Within DFT-PBEsol, alpha-trisilicon tetranitride (uniaxially strained by +1.6% along [0001], zero transverse strain) is found to have a harmonic average of the effective mass of holes over crystal directions of 1.458 m₀, an E(ε) − E(0) of 3.523 meV atom⁻¹ and a uniaxial stress (+ tensile, − compressive) of 6.834 GPa. Within DFT-PBEsol, MgZn5S4Te2 (P3m1) (+3% biaxial strain in the (0001) plane) is found to have a harmonic average of the effective mass of holes over crystal directions of 0.363 m₀, an E(ε) − E(0) of 13.54 meV atom⁻¹ and an average in-plane normal stress (+ tensile, − compressive) of 3.175 GPa. ordered AlP$_{0.2}$As$_{0.8}$ (No. 160) (keeping the Ga$_{5}$PAs$_{4}$ lattice) was studied in DFT (LDA), where its harmonic average of the effective mass of holes over crystal directions equals 0.259 m₀. Within DFT-PBEsol, Au1 Cs1 O1 (No. 63) (remark: doubtful) is found to have a harmonic average of the effective mass of holes over crystal directions of 0.739 m₀. Within mBJ, CdZnS2 (P3m1) (-0.5% biaxial strain in the (0001) plane) is found to have a harmonic average of the effective mass of holes over crystal directions of 0.745 m₀. Within mBJ, GaAlBN3 (P3m1) (at 10 GPa) (remark: doubtful) is found to have a harmonic average of the effective mass of holes over crystal directions of 0.673 m₀. Within PBE+D3(BJ), PbZnSSe (P3m1) (-0.75% uniaxial strain along [1-100]) (remark: doubtful: the gap is so narrow that the bands may be inverted) is found to have a harmonic average of the effective mass of holes over crystal directions of 0.315 m₀. NbReS2Se2 (Cm) was studied in rev-vdW-DF2, where its harmonic average of the effective mass of holes over crystal directions equals 0.840 m₀. Hf1 O5 W1 (No. 8) ((100) plane strained biaxially by +0.5%) was studied in DFT-PBEsol (remark: doubtful), where its harmonic average of the effective mass of holes over crystal directions equals 2.014 m₀. Ge2 La3 N3 O4 (No. 71) was studied in DFT-PBE, where its harmonic average of the effective mass of holes over crystal directions equals 1.311 m₀. Within revPBE+D3(BJ), Cs1 Lu1 S2 (No. 166) is found to have a harmonic average of the effective mass of holes over crystal directions of 0.526 m₀. wurtzite BP (P63mc) (-1% biaxial strain in the (0001) plane) was studied in GFN1-xTB (tight binding), where its harmonic average of the effective mass of holes over crystal directions equals 0.301 m₀, its E(ε) − E(0) equals 3.282 meV atom⁻¹ and its average in-plane normal stress (+ tensile, − compressive) equals -4.477 GPa. Within GLLB-SC, YScIn2N4 (Cm) (+1.5% shear strain between [001] and [010]) (remark: doubtful) is found to have a harmonic average of the effective mass of holes over crystal directions of 0.648 m₀. Within DFT-PBE, ordered Hf$_{0.75}$Zr$_{0.25}$O$_{2}$ (No. 115) ((001) plane strained biaxially by -2%) (remark: doubtful) is found to have a harmonic average of the effective mass of holes over crystal directions of 1.188 m₀. B3 aluminium antimonide was studied in r2SCAN+rVV10, where its harmonic average of the effective mass of holes over crystal directions equals 0.200 m₀. In the lab, it shows a hole mass of 0.4 m_e. Within PBE+SOC, chalcopyrite silver aluminum ditelluride is found to have a harmonic average of the effective mass of holes over crystal directions of 0.181 m₀. Li6CoO4 (P42/nmc) was studied in SCAN, where its harmonic average of the effective mass of holes over crystal directions equals 3.734 m₀ and its largest local magnetic moment (spin contribution) equals 2.584 μB. I6 Na2 Pt1 (No. 225) was studied in rSCAN (remark: doubtful), where its harmonic average of the effective mass of holes over crystal directions equals 0.829 m₀. Within rSCAN, CsBrF (I4/mmm) (+1.5% biaxial strain in the (001) plane) (remark: doubtful) is found to have a harmonic average of the effective mass of holes over crystal directions of 3.073 m₀. potassium aluminium molybdate (No. 164) ((0001) plane strained biaxially by +1.2%) was studied in DFT (LDA) (remark: doubtful), where its harmonic average of the effective mass of holes over crystal directions equals 2.746 m₀. Within DFT (LDA), HgBe3S2Se2 (Pmm2) (remark: doubtful) is found to have a harmonic average of the effective mass of holes over crystal directions of 0.610 m₀. O6 Pb1 Sr1 Zr2 (No. 121) was studied in DFT-PBE (remark: doubtful), where its harmonic average of the effective mass of holes over crystal directions equals 1.500 m₀. S4 Se2 Sn3 (No. 8) ((001) plane strained biaxially by -1.5%) was studied in DFT (LDA), where its harmonic average of the effective mass of holes over crystal directions equals 0.727 m₀. ordered Ga$_{0.2}$Sc$_{0.8}$N (No. 87) was studied in WC, where its harmonic average of the effective mass of holes over crystal directions equals 0.391 m₀.